DFT results

Calculations on an ordered monolayer of the carboxylic acid C8H8O2 (R-COOH → RCOO* + H*, R = benzyl, H* on a surface anion) on adsorbate-free rutile-type TiO<sub>2</sub>(110) (5.23 × 10¹⁴ molecules/cm², 2 per cell) with rev-vdW-DF2 (remark: sensitive to the slab's thickness; not every molecule is bonded to the surface; protons moved, so the layer isn't quite the equation's product) yield a mean number of surface anchoring bonds of 1 per molecule and a bond length ⟨r(O_mol–Ti_surf)⟩ of 2.06 Å.